r²SCAN run on tetragonal SrTiO3 [I4/mcm], H substituting for O (6-fold site), 1 in 24 finished: substitution energy = 4.35 eV
WC run on InAl2C [P63/mmc], Ga substituting for In, 1 in 8 (remark: doubtful: it includes the strain energy of another functional's geometry) finished: substitution energy = -0.12 eV
SevenNet-0 (machine-learned potential) run on rhombohedral barium titanate [R3m, No. 160], Lu_Ba, 1 out of 9 finished: substitution energy = -0.82 eV
r²SCAN run on TaLaN2O [P21/m, No. 11], Ge_N (4-fold site), 1 out of 12 finished: substitution energy = 4.38 eV
LDA run on GeS2 [P42/nmc], Sc substituting for Ge, 1 in 8 (remark: doubtful: it includes the strain energy of another functional's geometry) finished: substitution energy = -2.34 eV
r2SCAN+D3(BJ)-ATM+SOC run on Zn2HgSSe2 [Imm2, No. 44], P_Se (next to 2 Hg and 2 Zn), 1 out of 10 (remark: doubtful: it includes the strain energy of another functional's geometry) finished: substitution energy = 1.61 eV
MACE-MPA-0 (machine-learned potential) run on YFeC [P42/mmc], Sr substituting for Y, 1 in 8 finished: substitution energy = 1.71 eV
PET-OMat-S (machine-learned potential) run on ordered InP0.75As0.25 [Pmm2, No. 25], Sb_As, 1 out of 4 finished: substitution energy = 0.48 eV
PET-OMAD-S (machine-learned potential) run on SrIrGaO6 [P312], Zn substituting for Ga, 1 in 6 finished: substitution energy = 2.39 eV
r2SCAN-L run on Ni3Pt4CoSi8 [Pm, No. 6], Zn_Pt (site 1 of 4), 1 out of 8 (remark: doubtful: it includes the strain energy of another functional's geometry) finished: substitution energy = 2.21 eV
LDA run on pyrite-type tin dioxide [Pa-3, No. 205], As_O, 1 out of 16 (remark: doubtful: it includes the strain energy of another functional's geometry) finished: substitution energy = 7.09 eV
r²SCAN run on barium iron niobate [P4/mmm, No. 123], Ti_Nb, 1 out of 4 (remark: not the ground state; doubtful) finished: substitution energy = -0.33 eV
r2SCAN+rVV10+SOC run on MnTi6P2 [P31m, No. 157], W_Ti (12-fold site), 1 out of 18 (remark: doubtful: it includes the strain energy of another functional's geometry) finished: substitution energy = 0.48 eV
GGA-PBEsol run on CuLa3SiS7 [P63, No. 173], Cl_S (site 3 of 3), 1 out of 28 finished: substitution energy = 0.75 eV
LDA run on SrSi2-type barium disilicide, Ge_Si, 1 out of 32 (remark: doubtful: it includes the strain energy of another functional's geometry) finished: substitution energy = -0.14 eV
WC run on ZnHgMgTe3 [Cm, No. 8], Cd_Hg, 1 out of 6 (remark: doubtful: it includes the strain energy of another functional's geometry) finished: substitution energy = -0.33 eV